[DFT-r2SCAN] K3Cr2NpS6 [C2/m]: magnetization M = 0.8 μB per atom
[DFT-r2SCAN] Ti2TaCo3 [Imma]: spin-wave stiffness coefficient = 679 meV Å², Aex = 12 pJ/m